| formula | system | functional | remark | result |
|---|---|---|---|---|
| amorphous SiO2 | one Ar atom, at one cell's lowest site, centred 3.28 Å from the nearest atom of the undisturbed glass, closest contact Ar to O 3.30 Å | r²SCAN+rVV10 | not checked against measurements; a learned potential made the glass | solution energy (from the free gas, negative if bound) -0.29 eV; zero-point correction to the solution energy 0.01 eV |
| neutral Ti atom interacting with a neutral Tc atom in vacuum | spin treatment: unrestricted, state: lowest found | scalar-relativistic r²SCAN | - | net number of unpaired spins (0.6 Å apart) 1; net number of unpaired spins (0.7 Å apart) 1; net number of unpaired spins (0.8 Å apart) 1; net number of unpaired spins (0.9 Å apart) 1; net number of unpaired spins (1 Å apart) 1; net number of unpaired spins (1.1 Å apart) 1 |
| CH3C(O)2CHC(CH3)O* on Ru(0001) | - | optB88-vdW//rev-vdW-DF2 | the same calculation in rev-vdW-DF2 missed its lab check | formation energy (against CH4(g), H2O(g) and H2(g)) 3.96 eV |
| bare Cu(111) | reaction [C4H9S]* + AlMe3 → Me* + [C4H9S]AlMe2 (AlMe3 = trimethylaluminium) at a full inhibitor layer of butanethiol (bound by BuSH → C4H9S* + ½ H2; 6.1 per nm²), less one molecule per cell,, 1.48 nm² cell, gas at 10 Pa | transition-state theory on rev-vdW-DF2//r²SCAN+rVV10 | not checked against measurements; with estimated vibrations | log10 of the net rate per site in s⁻¹, ignoring competing reactions (150 °C) -11.2; log10 of the net rate per site in s⁻¹, ignoring competing reactions (250 °C) -9.1; log10 of the net rate per site in s⁻¹, ignoring competing reactions (350 °C) -7.6 |
| the reaction TiBr4* + AlI2* → AlBrI2* + TiBr3* on Al-terminated Al3Ti(110) | - | rev-vdW-DF2 | this method puts whole depositions too far uphill; the program warned about an electronic state | reaction energy (each species adsorbed separately) 0.14 eV |
| the aqueous conversion of [Pb(C2H3O2)(H2O)3]⁺ (roughly square pyramidal, singlet, ligand bound by 2 carboxyl O) to [Pb(C2H3O2)(H2O)4]⁺ (square pyramidal, singlet, ligand bound by 1 carboxyl O) | balanced by liquid water; ligand, in any protonation state: acetate | r²SCAN-D4/SMD//B3LYP-D4 with no outer waters | not checked against measurements | standard Gibbs energy change at 25 °C 11.7 kJ/mol |
| CO adsorbed on Ni/Si-terminated NiSi(111) | - | rev-vdW-DF2 | this method missed its lab check on binding energies | harmonic free energy of adsorption at 10 Pa (200 °C) 0.15 eV; harmonic free energy of adsorption at 10 Pa (300 °C) 0.39 eV; harmonic free energy of adsorption at 10 Pa (400 °C) 0.62 eV |
| gas-phase reaction TeCl(NiPr2) → TeCl + NiPr2 | - | r²SCAN-D4//PBE0-D3(BJ) | not checked against measurements; spin-orbit coupling is treated only roughly | bond dissociation enthalpy at 298 K 176.5 kJ/mol |
| Ga2O3 (amorphous) | O atom (neighbours Ga at 1.82 Å (which has 4 O), Ga at 1.87 Å (5 O), Ga at 1.94 Å (5 O); 3.14 Å from the defect) at an O vacancy (charge +2; the missing O was bonded to 3 Ga; nearest metals Ga at 1.8 Å, Ga at 2.2 Å, Ga at 2.4 Å, Ga at 2.4 Å and Ga at 3.2 Å) | r²SCAN ΔSCF | not checked against measurements; a learned potential made the glass; includes a lasting rearrangement of the glass; without the cell's charged background, about 0.2 eV higher per unit of positive charge | core-level O 1s binding-energy shift (relative to its element's mean in the defect-free film) 0.32 eV |
| gaseous InMe2(vinyl) | name: dimethyl(vinyl)indium | ωB97M-V//ωB97X-D3(BJ) | not checked against measurements | vertical ionization energy 9.12 eV; adiabatic ionization energy 8.15 eV; adiabatic electron affinity 0.31 eV; anion vertical detachment energy 1.06 eV |
| P-4m2 Si3Ge with 2.5×10²⁰ B atoms/cm³ occupying 0.694% of the Si positions | ordered alloy, periodic array of neutral dopants, site beside 4 Si, at the undoped r2SCAN lattice, site symmetry -42m, no spin-orbit coupling | TASK on r²SCAN geometries | not checked against measurements; another form is close in energy, and other methods may prefer it | band velocity relative to the undoped band's (corrected for the array's band folding, at the Fermi surface) 0.99; spectral weight kept by the unfolded band (at the Fermi surface) 99 %; share of the band on B (at the Fermi surface) 0.9 %; share of the band on the replaced atom before doping (at the Fermi surface) 0.5 % |
| amorphous TiO2 with 4.1 OH/nm² | reaction [C6H6N]* + Ru(tmm)(CO)3 → [C6H6N]Ru(tmm)(CO)2* + CO (Ru(tmm)(CO)3 = tricarbonyl(trimethylenemethane)ruthenium) at a full inhibitor layer of aniline (bound by aniline + OH* → C6H6N* + H2O; 2.7 per nm²), 1.46 nm² supercell, gas pressure 10 Pa | transition-state theory on r²SCAN+rVV10 | not checked against measurements; an unconfirmed saddle; one patch of a glass that a learned potential made; the separated products may be too high; with estimated vibrations | log10 of the net rate per site in s⁻¹, ignoring competing reactions (150 °C) -14.3; log10 of the net rate per site in s⁻¹, ignoring competing reactions (250 °C) -11.8; log10 of the net rate per site in s⁻¹, ignoring competing reactions (350 °C) -10.1 |